r2SCAN ΔSCF on r2SCAN+rVV10 geometries run on bare, unpassivated (0001) surface of the α polymorph of Al2O3, surface Al atom (bonded to 6 O; 1.3 Å below the surface's top heavy atom; one of 7 alike) finished: core-level Al 2p3/2 binding-energy shift (relative to the substrate's own line) = -0.04 eV, initial-state part of the Al 2p3/2 shift (relative to the substrate's own line) = -0.21 eV, final-state (screening) part of the Al 2p3/2 shift (relative to the substrate's own line) = 0.17 eV
PBEsol ΔSCF on r2SCAN+rVV10 geometries run on bare RuAl(110) surface, surface Al atom (bonded to 6 Ru and 4 Al, and to Cl of the adsorbate; level with the adsorbate-free surface's top heavy atom) beside reacted AlMeCl2 (split into CH3AlCl (on Ru) and Cl (on Al and Ru)), coverage 1.00 per nm² (remark: its lab check passed, but had no case like this; other products may be lower) finished: core-level Al 2p3/2 binding-energy shift (relative to the substrate's own line) = 0.79 eV